Compound & Space group & Case & Method & Remark & Theoretical shear strength from the maximum slope of the γ-surface slip path, with relaxation only perpendicular to the slip plane [GPa] & Generalised stacking fault energy at complete slip, with relaxation restricted to the normal direction [mJ/m²] \\
\hline
HfC & Fm$\bar{3}$m & 1/6[$\bar{1}$$\bar{1}$2](111) slip & DFT-r2SCAN & not checked against measurements & 26.76 & 2934 \\